Formula; Symmetry; Case; Functional; Remark; Pair binding energy (positive when binding is favorable) [eV]
Mo; Im-3m; interstitial O paired with W substituting for Mo, 108-site supercell, 3.54 Å apart, sharing 2 host neighbours, O beside 6 Mo; r2SCAN meta-GGA; not checked against measurements; -0.017